Calculated properties

We ran DFT (r2SCAN) on a-Te-Si (31 at.% Si, balance Te) (remark: a learned potential made the glass) and found that its ε_s is 10.787.
We ran r2SCAN+rVV10 on amorphous Hf64Sc28Zr8 oxynitride with 22% N (remark: a learned potential made the glass; this method failed its lab check; its conductivities tend to be low) and found that its thermal conductivity at room temperature from Allen-Feldman theory is 0.845 W/(m·K) and its thermal diffusivity at room temperature is 0.336 mm²/s.